4H-silicon carbide, fluorine-boron pair (F_i–B_C), most stable geometry for each charge state | HSE06 (remark: not checked against measurements) | lowest eigenvalue of the elastic dipole tensor in charge state +2, with the Fermi level at the VBM (positive for lattice expansion): 5.8 eV | P_2 (principal elastic dipole components ordered P_1 ≤ P_2 ≤ P_3, positive = expansive), q = +2, E_F = E_VBM: 22.6 eV | highest principal component of the elastic dipole tensor, P_max (charge state +2, Fermi level at the valence band maximum, positive for expansion of the host): 29.5 eV
β-Si3N4 [P63/m], Y on Si's site, in its lowest form at each charge | r²SCAN (remark: not checked against measurements) | lowest eigenvalue of the elastic dipole tensor in charge state -1, with the Fermi level at the VBM (positive for lattice expansion): 20.3 eV | P_2 (principal elastic dipole components ordered P_1 ≤ P_2 ≤ P_3, positive = expansive), q = -1, E_F = E_VBM: 30.2 eV | highest principal component of the elastic dipole tensor, P_max (charge state -1, Fermi level at the valence band maximum, positive for expansion of the host): 34.0 eV